Q: What does PBE0@PBE give for In2Hf2O7 [C2/m]?
A: The computed band gap is 4.9 eV.

Q: What does DFT (PBE) give for Y2GaAlN4 [Pmm2]?
A: The computed band gap is 1.2 eV.